* amorphous InGaZnO₄, O atom (bonded to 2 Ga and 1 Zn; 2.82 Å from the defect) at interstitial H (charge -1; as a hydroxyl; nearest metals In at 2.4 Å, Zn at 2.5 Å, Ga at 2.6 Å, Zn at 2.9 Å and In at 3.0 Å): HSE06 on r2SCAN geometries (remark: such values missed their lab check; a learned potential made the glass; the structure isn't a minimum in HSE06; it may ionize in a larger cell; metals trap two of the electrons, and in HSE06 such forms are almost never as stable as charge +1) ¹⁷O quadrupolar coupling constant C_Q 6.08 MHz